{"compound": "bare Ru(0001)", "system": "band of the rock of CH3 bonded to N (mixed with the antisymmetric deformation of CH3 bonded to N; the highest in wavenumber of 3 such; 4 modes per cell) at the reacting site after the step Ti(NMe2)4 → Ti(NMe2)3* + NMe2*, 1.0 nm² cell", "method": "r²SCAN+rVV10", "remark": "the product may have lower forms", "assigned motion's contribution to the vibrational band [%]": 71}
{"compound": "(100) silicon with a 2×1 dimer reconstruction and every dimer atom singly F-terminated", "system": "etch step (*Si)2SiF2 + Cl2(g) → (*Si)SiClF2 + *SiCl (Cl2 breaking the Si-Si back bond; once the site has reacted with 1 F2), supercell cross-section 1.18 nm²", "method": "HSE06-D3(BJ)//r²SCAN+rVV10", "remark": "not checked against measurements", "energy change on adsorption of the intact reactant (negative if bound) [eV]": -0.22, "reaction energy at the most favourable site found (product relative to separated reactants) [eV]": -2.70}
{"compound": "monoclinic ZrO2", "space_group": "P21/c", "system": "Si on Zr's site next to Sr on Zr's site, charge -1, spin 1/2, about C1 symmetry", "method": "DFT-HSE06", "remark": "this charge is never the stable one", "combined contribution of all oxygen atoms to the net spin magnetisation [electrons]": 1.02, "combined contribution of all silicon atoms to the net spin magnetisation [electrons]": 0.00, "combined contribution of all strontium atoms to the net spin magnetisation [electrons]": 0.01, "combined contribution of all zirconium atoms to the net spin magnetisation [electrons]": -0.02}
{"compound": "initially bare rutile SnO₂(110) surface at HF coverage of 1.6 nm⁻²", "system": "1.29 nm^2 surface supercell", "method": "r²SCAN+rVV10", "remark": "sensitive to the slab's thickness", "avg. Bader partial charge, added F on 1 Sn [e]": -0.75, "average F–Sn distance for added F with 1 bonded Sn neighbours [angstrom]": 1.954}
{"compound": "C2H4 adsorbed on Si-terminated PtSi(011) (axes b < a < c) precovered with 15.8 Si per nm²", "system": "1.58 nm² cell", "method": "rev-vdW-DF2", "remark": "this method missed its lab check on clean surfaces; the surface itself rearranges; the layer rearranges into a higher form than its reference, and a lower one may exist; the search may have missed a lower arrangement of the layer", "binding energy to the surface (negative if bound) [eV]": -1.76, "shift in adsorption energy vs. the clean surface (positive if weaker) [eV]": 0.04}
{"compound": "α-aluminum(III) oxide", "system": "(C_{Al}–Zn_{Al}) defect complex, charge +2, spin 1, about C1 symmetry, nucleus: O with 4 Al at 1.88 to 2.05 Å, 4.48 Å from the atom with the most spin", "method": "DFT-HSE06", "¹⁷O Fermi contact term [MHz]": -13.5, "electron–nuclear dipolar coupling constant T for ¹⁷O (A∥ = A_iso + 2T) [MHz]": -15.3, "∫(ρ↑ − ρ↓) dV over the atom's Voronoi cell [electrons]": 0.177, "integrated s spin density inside the atomic PAW sphere [electrons]": 0.005, "p contribution to the site's PAW-sphere spin magnetisation [electrons]": 0.156}
{"compound": "β-trisilicon tetranitride", "system": "(C_{N}–Si_{N}) defect complex, charge +1, spin 1/2, on the N site with 3 Si at a mean 1.73 Å and the N site with 3 Si at a mean 1.73 Å, about C1 symmetry, nucleus: Si with 1 C at 1.88 Å and 3 Si at 2.21 to 2.32 Å, part of the defect and with the most spin", "method": "DFT-HSE06", "remark": "this charge is never the stable one", "∫(ρ↑ − ρ↓) dV over the atom's Voronoi cell [electrons]": 0.321, "integrated s spin density inside the atomic PAW sphere [electrons]": 0.001, "p contribution to the site's PAW-sphere spin magnetisation [electrons]": 0.161, "d-orbital spin population in the atom's PAW sphere [electrons]": 0.013}
{"compound": "iridium monosilicide (IrSi)", "space_group": "Pnma, no. 62", "system": "chromium diffusing by the vacancy mechanism, Ir-site species + V_Ir pair, cell setting with b < a < c", "method": "DFT-r2SCAN", "remark": "this method missed its lab check", "diffusion activation energy at constant vacancy concentration [eV]": 3.00}
{"compound": "scandium trialuminide (Al₃Sc)", "space_group": "Pm3̄m, no. 221", "system": "randomly distributed Mo_Sc substitutional defects, 23% of Sc sites, equivalent to 5.8 per 100 total lattice sites", "method": "DFT-PBEsol", "theoretical density [g/cm^3]": 3.49, "relative volume difference from the pristine crystal with the same number of sites (uncertain by 0.5 percentage points or more) [%]": -3.2}
{"compound": "gaseous ZnCl(Me-amd)", "system": "name: chloro(N,N'-dimethylacetamidinato)zinc", "method": "binary-encounter-Bethe (BEB) theory on G0W0 levels//ωB97X-D3(BJ)", "remark": "not checked against measurements", "electron-impact ionisation rate coefficient for Maxwellian electrons at kT = 2 eV [m³/s]": 6e-16, "electron-impact ionisation rate coefficient for Maxwellian electrons at kT = 3 eV [m³/s]": 4.4e-15, "electron-impact ionisation rate coefficient for Maxwellian electrons at kT = 5 eV [m³/s]": 2.7e-14, "electron-impact ionisation rate coefficient for Maxwellian electrons at kT = 10 eV [m³/s]": 1.4e-13}
{"compound": "wurtzite GaN", "space_group": "P63mc", "system": "Cu on Ga's site, neutral, 2 unpaired electrons, 1e20 defects/cm³", "method": "PBEsol (partly with r²SCAN force constants) + T-matrix and Boltzmann transport", "remark": "the same calculation in r2SCAN missed its lab check; leaves out scattering by the defect's spin or reorientation; rough, as its electronic state depends on the k-points; sensitive to a small gap between the defect's levels", "κL (⊥ c, 300 K) [W m-1 K-1]": 73.1, "phonon thermal conductivity parallel to the c-axis at room temperature [W m-1 K-1]": 73.7}
{"compound": "amorphous ternary oxide containing indium and gallium in a mole ratio of 2 to 1", "system": "O atom (neighbours Ga at 1.84 Å (which has 5 O), In at 2.09 Å (4 O), In at 2.17 Å (5 O); 2.44 Å from the defect) at an O vacancy holding two H (charge 0; as two H on metals; the missing O was bonded to 2 In and 1 Ga; nearest metals Ga at 1.9 Å, In at 2.0 Å, In at 2.1 Å, In at 3.4 Å and In at 3.8 Å)", "method": "HSE06 ΔSCF on r²SCAN geometries", "remark": "not checked against measurements; a learned potential made the glass; the structure isn't a minimum in HSE06; includes a lasting rearrangement of the glass", "ΔBE(O 1s) relative to the O mean in the defect-free film [eV]": -0.19}
{"compound": "SnS-type single-layer SnGeSSe (top sublayer Ge + S, bottom sublayer Sn + Se)", "system": "relaxed from a polar initial structure", "method": "PBEsol with spin-orbit coupling", "remark": "not checked against measurements", "valence band maximum relative to the vacuum above, at 0.79 of the way from Γ to X [eV]": -4.740, "energy of the conduction band bottom at 0.95 of the Γ-to-Y line with the top-side vacuum level set to zero [eV]": -3.929}
{"compound": "Se-substituted BP (F-43m, P-site dopant fraction 6.25%, dopant concentration 2.7×10²¹ cm⁻³)", "system": "regularly spaced neutral dopants, constrained to the pristine r2SCAN cell, no SO coupling", "method": "DFT-r2SCAN", "remark": "the same calculation in HSE06 missed its lab check", "calculated doping-induced band gap change between the host-like band edges [eV]": -0.016}
{"compound": "amorphous In-Ga-Zn-O (In:Ga:Zn = 4:1:1)", "system": "O atom (bonded to 1 In, 1 Ga and 1 Zn; to 2 In, 1 Ga and 1 Zn without the defect; 1.93 Å from the defect) at an O vacancy with one H 3.2 Å away (charge -1; as H on metal; the missing O was bonded to 2 In, 1 Ga and 1 Zn; the metals nearest to the vacant site are Ga at 1.5 Å, In at 1.9 Å, In at 2.1 Å, Ga at 3.7 Å and In at 3.8 Å)", "method": "DFT-r2SCAN", "remark": "not checked against measurements; a learned potential made the glass; it may ionize in a larger cell; metals trap two of the electrons, and in HSE06 such forms are almost never as stable as charge +1; includes a lasting rearrangement of the glass; without the cell's charged background, about 0.2 eV higher per unit of positive charge; with the core hole its sign may differ", "initial-state O 1s core-level binding energy shift relative to the O average in the defect-free film [eV]": 0.03, "O 1s binding energy shift in the initial-state approximation, relative to the same atom without the defect [eV]": -0.26}
{"compound": "ordered Hf₀.₅Zr₀.₅O₂", "space_group": "Pc, no. 7", "system": "(W_{Hf}–Hᵢ) defect complex, net magnetization 1 μB (q = +2), 2 μB (q = +1), metastable geometry for q = +2", "method": "DFT-HSE06", "remark": "the pair isn't bound at some charges; the host also self-traps holes; such energies were too low in their lab check", "classical (Franck-Condon) emission energy for radiative hole capture at charge +1 [eV]": 2.18, "optical ionization energy (vertical) for hole detrapping from charge +2 [eV]": 3.94}
{"compound": "reaction Ru(Me-amd)2(CO)2(g) + Al(CH3)3(g) → RuAl(s) + 7/2 C2H4(g) + 4 HCN(g) + 2 CO(g) + 9/2 H2(g)", "system": "Me-amd: N,N'-dimethylacetamidinate", "method": "ωB97M-V with measured sublimation enthalpies and rev-vdW-DF2's formation energy of the solid", "remark": "this method missed its lab check", "ΔHr at 298 K [eV]": 7.41}
{"compound": "monoclinic gallium sesquioxide", "system": "(Be_{Ga}–Sn_{Ga}) defect complex, charge +1, spin 1/2, on the Ga site with 4 O at a mean 1.84 Å and the Ga site with 6 O at a mean 2.00 Å, about Cs symmetry, nucleus: Ga with 4 O at 1.83 to 1.88 Å, 3.36 Å from the atom with the most spin, mean of 2 alike", "method": "DFT-HSE06", "nuclear quadrupole coupling constant (NQCC) of gallium-69 [MHz]": 21.2, "EFG asymmetry parameter η": 0.25, "∫(ρ↑ − ρ↓) dV over the atom's Voronoi cell [electrons]": 0.000}
{"compound": "GaF₃(011̄2) surface at its five-coordinated site", "system": "ligand transfer F* + SiCl3(CH3) → Cl* + SiFCl2(CH3), which hands Cl to a top Ga atom (originally bonded to 5 F), 2.01 nm^2 surface supercell", "method": "rev-vdW-DF2//r²SCAN+rVV10", "remark": "not checked against measurements; the ligand ends on another atom", "energy of the separated products relative to the most strongly bound state found [eV]": 0.66}
{"compound": "HCOOH* → HCO* + OH* step on acac-precovered Ir(111) (1.9 acac nm⁻²)", "system": "1.61 nm² cell, acac: acetylacetonate", "method": "harmonic transition-state theory on r²SCAN+rVV10//rev-vdW-DF2", "remark": "the same calculation in rev-vdW-DF2 missed its lab check on clean surfaces' barriers", "log10 of the forward rate constant in s⁻¹ at 200 °C": 9.3, "log10 of the forward rate constant in s⁻¹ at 300 °C": 9.7, "log10 of the forward rate constant in s⁻¹ at 400 °C": 10.0, "log10 of the site-normalized backward rate constant in s⁻¹ at unit coverages, 300 °C": 8.5}
{"compound": "clean m-HfO₂(001)", "system": "N atom (bonded to 2 C and Hf, and to Hf of the surface; N-C 1.47 to 1.48 Å, N-Hf 2.52 Å, N-surface Hf 2.18 Å) of intact adsorbed HfCp(NMe2)3, surface coverage 0.95 nm⁻²", "method": "r²SCAN+rVV10", "remark": "the surface is metastable, as it has a lower form; partly dissociated, with a bond stretched by over 18%; a bond of the surface opens", "height along the surface normal, measured from the adsorbate-free slab's topmost heavy atom [angstrom]": 1.1}
{"compound": "amorphous In-Ga-Zn-O (In:Ga:Zn = 1:3:2)", "system": "In atom (bonded to 6 O; 3.08 Å from the defect) at interstitial H (charge -1; as a hydroxyl; nearest metals Ga at 2.4 Å, Zn at 2.5 Å, In at 2.6 Å, Zn at 2.8 Å and Zn at 2.8 Å)", "method": "HSE06 on r²SCAN geometries", "remark": "such values missed their lab check, which had only other elements; a learned potential made the glass; metals trap two of the electrons, and in HSE06 such forms are almost never as stable as charge +1", "nuclear quadrupole interaction constant C_Q(¹¹⁵In) [MHz]": 214}
{"compound": "Mo Σ5 (001) twist GB (bcc) with Pd", "system": "Γ = 1/0.99 atoms/nm²", "method": "RPBE", "remark": "the same calculation in r2SCAN missed its lab check", "lowest segregation energy, referenced to a substitutional site in bulk Mo (negative values favour segregation) [eV]": -1.15}
{"compound": "non-crystalline InGaZnO₄ formed by cooling at 3 kelvin per picosecond", "system": "O atom (of those within 4 Å) whose 1s level changes most at an O vacancy (charge +2)", "method": "r²SCAN with half a core hole", "remark": "such values missed their lab check; a learned potential made the glass; some sites aren't minima in HSE06; some sites include a lasting rearrangement of the glass", "O K-edge NEXAFS centroid position (528 to 548 eV, broadened by 1 eV, energy axis calibrated on the experimental ZnO peak, mean of the 4 absorbing sites with a first coordination shell of 1 In, 1 Ga and 1 Zn) [eV]": 538.84, "O K-edge NEXAFS centroid position (528 to 548 eV, broadened by 1 eV, energy axis calibrated on the experimental ZnO peak, mean of the 4 absorbing sites with a first coordination shell of 1 In, 1 Ga and 2 Zn) [eV]": 539.03, "mean shift of the O K-edge absorption onset relative to the same atom in the defect-free structure (38 sites) [eV]": -0.13, "lowest value over 38 sites of the oxygen K-edge X-ray absorption onset shift, referenced to the same atom without the defect [eV]": -1.27, "highest value over 38 sites of the oxygen K-edge X-ray absorption onset shift, referenced to the same atom without the defect [eV]": 1.28, "O K-edge NEXAFS onset shift scatter (1σ, N = 38 sites) [eV]": 0.56}